When a Cl atom (in Cl3W; bonded to W, and to W of the surface; one of 2 alike) of the adsorbed product of the step WCl4* → WCl3* + Cl* (earlier: WCl5 dissociates at its bond to Cl) on bare W(110) (coverage 0.88 per nm²) is calculated with r2SCAN+rVV10 (remark: the product may have lower forms), the d_Cl-W is 2.44 Å, the d(Cl–W_surf) is 2.63 Å and the vertical offset Δz from the highest non-H atom of the pre-adsorption surface is 2.7 Å.